Simulation summary

[r2SCAN] orthorhombic K₂Na₃TlO₄ (Pmc2₁), temperature: 300: lattice thermal conductivity in its best direction at 300 K by the Boltzmann equation in r2SCAN = 1.25 W/(m K), mean lattice thermal conductivity with one isotope of each element at 300 K by the Boltzmann equation in r2SCAN = 1.07 W/(m K), share of the heat-carrying phonons' scattering that is by four-phonon collisions at 300 K by the Boltzmann equation in r2SCAN = 10 %, free path beyond which half of the heat is carried at 300 K by the Boltzmann equation in r2SCAN = 14.4 nm
[r2SCAN, for the best-conducting or the mean polarisation] PdSbTe (P213): energy of the lowest plasmon for the best-conducting or the mean polarisation = 17.45 eV
[r2SCAN+rVV10] orthorhombic SrHgSiS₄ (Ama2): volume = 23.8 Å³/atom
[r2SCAN+rVV10] KF5 (Imm2): magnetic moment = 0.00 μB/atom
[a learned potential, Reuss's bound at 300 K, on a structure that the potential relaxed and DFT didn't] Ho2GaGe2 (P4/mbm): Reuss bulk modulus at 300 K by a learned potential = 70.8 GPa
[a symmetry test for piezoelectricity] Rb2W4O13 (P21/c): size of the longitudinal piezoelectric coefficient d along c = 0.0 pC/N, largest coupling of a longitudinal thickness vibration = 0.0 %, largest longitudinal piezoelectric strain coefficient = 0.0 pC/N, largest longitudinal piezoelectric stress coefficient = 0.00 C/m², largest transverse coefficient e31,f of a clamped film = 0.00 C/m², largest longitudinal piezoelectric voltage coefficient = 0 mV m/N
[r2SCAN+rVV10, for the best-conducting or the mean polarisation] monoclinic NaAcSb₂Se (P2₁/m): energy of the lowest plasmon for the best-conducting or the mean polarisation = 12.25 eV
[r2SCAN] orthorhombic Ti₂Be₂Al (Fdd2): largest atomic moment = 0.49 μB, magnetisation = 0.26 T, size of the spin polarisation at Fermi level = 6 %, lead of parallel spins over the best other order = 12 meV per magnetic atom
[HSE06] orthorhombic CdGaPS (Pmn2₁): formation energy = -0.62 eV/atom
[r2SCAN] hexagonal TmPt₂B (P6₂22): mean linear thermal expansion at 300 K in the full quasi-harmonic approximation by r2SCAN = 7.8 10⁻⁶/K, share of the positive part of the expansion at 300 K that modes with a negative Grüneisen parameter cancel, by r2SCAN = 0.0 %
[r2SCAN] tetragonal LiMn₂CuAs₂ (P4₂/nmc): density = 5.37 g/cm³, cohesive energy = 3.41 eV/atom
[r2SCAN] Ba2Nb5O9 (P4/mmm): spin polarisation of the current, negative for the minority spin = 0.0 %, lowest plasma frequency of any direction = 1.18 eV, highest plasma frequency of any direction = 3.65 eV, resistivity times mean free path = 30.5 10⁻¹⁶ Ω m², resistivity times mean free path, along the best axis = 21.6 10⁻¹⁶ Ω m², resistivity times mean free path, along the worst axis = 178.2 10⁻¹⁶ Ω m²
[a learned potential, on a structure that the potential relaxed and DFT didn't] cubic Li₂PtCd (F4̄3m): volume by a learned potential, on a structure that it relaxed and DFT didn't = 15.52 Å³ per atom, formation energy by a learned potential, on a structure that it relaxed and DFT didn't = -0.407 eV per atom, energy above rivals by a learned potential, on a structure that it relaxed and DFT didn't = 7 meV per atom
[PBE] tetragonal CsMg₄Bi₃ (P4/mmm): density = 5.13 g/cm³, energy above competing phases = -56 meV/atom, cohesive energy = 2.17 eV/atom
[r2SCAN] tetragonal TlGe₂I₅ (I4/mcm): formation energy = -0.37 eV/atom
[r2SCAN] Li2Zr5S8 (C2/m): formation energy = -1.78 eV/atom
[r2SCAN] rhombohedral CsAg₃S₈ (R3̄m): volume = 28.4 Å³/atom
[the Bethe-Salpeter equation (on r2SCAN's bands)] orthorhombic SrGaH₅ (Pnma): height of the lowest singlet exciton above the lowest triplet = 239.5 meV, binding energy of the lowest singlet exciton by the Bethe-Salpeter equation = 0.771 eV, separation of the lowest singlet from the first that isn't dark = 8 meV
[HSE06] trigonal HoCuS₂ (P3m1) (remark: 4f levels left out): calculated band gap = 2.25 eV
[r2SCAN] rhombohedral AuScO₂ (R3̄m): density-of-states mass of the electrons = 1.21 mₑ, electron mass in the lightest direction = 0.36 mₑ, electron mass in the heaviest direction = 1.04 mₑ, electrons' distance to the next band at their edge = 1.29 eV, density-of-states mass of the holes = 2.32 mₑ, hole mass in the lightest direction = 0.36 mₑ
[r2SCAN] orthorhombic Y₂WO₆ (P2₁2₁2₁): static dielectric constant = 23.5
[r2SCAN+rVV10] tetragonal AgIF₄ (I4/mcm): formation energy = -1.37 eV/atom
[r2SCAN+rVV10] orthorhombic Ac₃Si₃F₂ (Cmcm) (remark: the magnetic order is undecided): magnetic moment = 0.09 μB/atom
[HSE06] clinopyroxene CaZnGe2O6 (C2/c): calculated band gap = 4.50 eV
[optB86b-vdW] monoclinic ordered BiBr₀.₅Cl₀.₅ (Cm): volume = 33.3 Å³/atom
[r2SCAN+rVV10] CaIn4I2Br4 (P4/mnc): magnetic moment = 0.00 μB/atom
[r2SCAN+rVV10] rhombohedral GeSb₂Te₄: density-of-states mass of the electrons = 0.97 mₑ, electron mass in the lightest direction = 0.11 mₑ, electron mass in the heaviest direction = 0.42 mₑ, electrons' distance to the next band at their edge = 0.12 eV, density-of-states mass of the holes = 0.12 mₑ, hole mass in the lightest direction = 0.07 mₑ
[r2SCAN] orthorhombic LiBiO₃ (Pnma): magnetic moment = 0.00 μB/atom
[r2SCAN] hexagonal CaPt₂B (P6₂22): resistivity at 300 K of a square wire 8 nm wide in r2SCAN = 41.7 μΩ cm
[r2SCAN] monoclinic Sr₂Mg₂Rh (P2₁/m): density = 3.44 g/cm³, energy above competing phases = -2 meV/atom, cohesive energy = 2.76 eV/atom, states at Fermi level = 0.50 per eV per atom
[r2SCAN] orthorhombic Sb₂O₃ (Iba2): formation energy = -1.38 eV/atom [lab value: Sb2O3 (phase not stated): formation enthalpy -698.73 kJ/mol (298 K)]
[the Bethe-Salpeter equation (on r2SCAN's bands)] rutile TiO₂: binding energy of the lowest singlet exciton by the Bethe-Salpeter equation = 0.228 eV, height of the lowest singlet exciton above the lowest triplet = 5.0 meV [lab value: exciton binding energy 4 meV, or 0.004 eV (rutile, 1.6 K, approximate, 1s exciton peak below main edge, wavelength-modulated optical absorption)]